Simulation summary

r²SCAN+rVV10 run on Ge1 Se1 Te1 (No. 11) finished: real part of the dielectric function at 633 nm = 2.8, absorptive part ε2 of the complex permittivity for 633 nm light = 21